{"formula": "Co2SbAs", "sg": "Pmmn", "xc": "r²SCAN", "absolute local spin moment on Co including SOC [Bohr magnetons]": 0.62}
{"formula": "Ag1 O6 Pb2 Pu1", "sg": "R3", "xc": "r²SCAN", "closest Pu–O contact distance [Å]": 2.02, "closest Ag–O contact distance [Å]": 2.33, "closest Pb–O contact distance [Å]": 2.52}
{"formula": "Ti5Si", "sg": "Cmmm", "xc": "r²SCAN", "magnetic moment per atom [μB/atom]": 0.00}
{"formula": "RbUI4", "sg": "C2/m", "xc": "r2SCAN+rVV10 shifted to the HSE06 gap", "calculated absorption onset relative to the band gap [eV]": 0.02, "E_onset (direct absorption, α = 10/μm) [eV]": 3.20, "optical absorption coefficient for vertical transitions at a wavelength of 589 nm [per μm]": 0.00, "maximum theoretical PV efficiency for a 0.5-micrometer-thick absorber (direct absorption only) [%]": 15.6}
{"formula": "Mn1 Sn1 Ti1", "sg": "P6_3/mmc", "xc": "r²SCAN", "magnetic moment at the Ti site [Bohr magnetons]": -1.29, "magnetic moment at the Mn site [Bohr magnetons]": 3.59}
{"formula": "ScBe13", "sg": "Fm-3c", "xc": "r²SCAN", "V/N [Å³ per atom]": 9.0}
{"formula": "Pt5 Si1 Y1", "sg": "P4/mmm", "xc": "r²SCAN", "interband ε_2 at 3 eV": 19, "interband ε_2 at 5 eV": 9.9}
{"formula": "Ca2 S5 Zn1 Zr1", "sg": "Cmc2_1", "xc": "HSE06", "calculated minimum direct band gap [eV]": 1.80, "calculated fundamental gap including spin–orbit effects [eV]": 1.74}
{"formula": "Au6 Pd2 V1", "sg": "C2/m", "xc": "r²SCAN", "occupation n_3d per V atom": 3.7, "centroid of the occupied V 3d PDOS (E_F = 0) [eV]": -1.72, "occupation n_4d per Pd atom": 9.4, "centroid of the occupied Pd 4d PDOS (E_F = 0) [eV]": -2.59, "occupation n_5d per Au atom": 9.7, "centroid of the occupied Au 5d PDOS (E_F = 0) [eV]": -4.48}
{"formula": "Ba1 Ce1 Mn1 N4", "sg": "P2_1/m", "xc": "r²SCAN", "magnetic moment per atom [μB/atom]": 0.14}
{"formula": "Ga2 In1 Mg1", "sg": "Pmmn", "xc": "r²SCAN", "absorption cross section per unit volume of a small sphere in water from 400 to 700 nm [μm²/μm³]": 4.0, "absorption cross section per unit volume of a small sphere in water from 700 to 1350 nm [μm²/μm³]": 1.3}
{"formula": "Cl6 Mg1 Tl1 Y1", "sg": "P-31c", "xc": "r2SCAN+rVV10", "principal EFG component V_zz at the Tl site [×10²¹ V/m²]": -2.30, "(V_xx − V_yy)/V_zz at the Tl site": 0.00, "principal EFG component V_zz at the Y site [×10²¹ V/m²]": 1.15, "(V_xx − V_yy)/V_zz at the Y site": 0.00, "principal EFG component V_zz at the Mg site [×10²¹ V/m²]": -0.117, "(V_xx − V_yy)/V_zz at the Mg site": 0.00}